Simulation summary

Zn4As2Br3 in Pa-3, (111) surface by r2SCAN => E_surf 0.36 J/m2
(10-10) YIrH6 surface in R-3m by r2SCAN => E_surf 0.43 J/m2
Pt5SiSb in P4/mmm, (101) surface by r2SCAN => E_surf 1.27 J/m2
(100) Al3Si2 surface in Pmma by PBEsol => E_surf 1.13 J/m2
Ca4GeSi3N8 in P-4, (110) surface by r2SCAN => E_surf 1.58 J/m2
(31-1) AgMgGaSe3 surface in Cm by r2SCAN => E_surf 0.42 J/m2
CdZn2As2 in P42/nmc, (101) surface by r²SCAN+rVV10 => E_surf 0.45 J/m2
YMoN2 in Pnma, (103) surface by r2SCAN => E_surf 1.79 J/m2
(10-1) ordered In0.2Al0.8As surface in P2_1 by r²SCAN+rVV10 => E_surf 0.84 J/m2
(210) DyMgPdAg surface in F-43m by r2SCAN => E_surf 1.16 J/m2
(01-18) InSnGeAs surface in R3m by r²SCAN+rVV10 => E_surf 0.82 J/m2
(01-18) Li2Sn2Te3 surface in R-3m by r²SCAN+rVV10 => E_surf 0.35 J/m2
(100) Tl4SrTe3 surface in I4/mcm by r2SCAN => E_surf 0.29 J/m2
CdGaAlSiAs4 in P2221, (021) surface by r2SCAN (remark: may be polar) => E_surf 0.71 J/m2
(10-3) HfTe3 surface in P2_1/m by r²SCAN+rVV10 => E_surf 0.30 J/m2
(10-11) Ta3C2N surface in P6_3/mmc by r2SCAN => E_surf 2.69 J/m2